Compound & Symmetry & System & Functional & Remark & ΔH$_f$ [eV atom⁻¹] & experimental value \\
\hline
Pb1 Se2 Sn1 & R-3m, no. 166 & - & GGA-PBE & doubtful: it includes the strain energy of another functional's geometry & -0.5 & - \\
HfZr2TiO8 & C222 & - & GGA-PBE & doubtful: it includes the strain energy of another functional's geometry & -3.3 & - \\
Cd2 O4 Sn1 & Pbam, no. 55 & - & SevenNet-l3i5 (machine-learned potential) & - & -1.3 & - \\
LiTa2S4 & P-3m1 & - & PET-OMat-S (machine-learned potential) & doubtful: it includes the strain energy of another functional's geometry & -1.2 & - \\
InGaAlP3 & P3m1 & - & PET-MAD-S 1.6 (machine-learned potential) & - & -0.5 & - \\
Mo2C & Pbcn & - & SevenNet-l3i5 (machine-learned potential) & - & -0.2 & formation enthalpy = -52.3 kJ/mol (orthorhombic, 298 K) \\
As2 Ba1 Ni2 & C2/m, no. 12 & - & GGA-PBE & doubtful: it includes the strain energy of another functional's geometry & -0.7 & - \\
ordered MoSe$_{0.5}$S$_{1.5}$ & - & sheet & SevenNet-l3i5 (machine-learned potential) & - & -0.8 & - \\
2H-SnS$_2$ & - & sheet, 1L nanosheet & r2SCAN+rVV10 & doubtful: it includes the strain energy of another functional's geometry & -0.5 & - \\
Nb2MoReS8 & Pmm2 & - & PET-MAD-S 1.6 (machine-learned potential) & doubtful: it includes the strain energy of another functional's geometry & -1.0 & - \\
Bi4Se4IBr3 & Pm & - & r2SCAN meta-GGA & - & -0.7 & - \\
As1 In3 P2 & P-3m1, no. 164 & - & GGA-PBEsol & - & 0.0 & - \\